Simulation summary

formula; case; theory; remark; mean polar angle of the tail axes w.r.t. the surface normal [degrees]
bare monoclinic HfO2(-111); ordered monolayer of the phosphonic acid C11H23O3P (R-PO(OH)2 → RPO3H* + H*, R = undec-10-enyl, H* on a surface anion), 4.58 molecules per nm², 2 per cell; rev-vdW-DF2; "this kind of calculation missed its lab check; such tilts were far too large; a proton has passed between the heads, so the equation gives their average form"; 18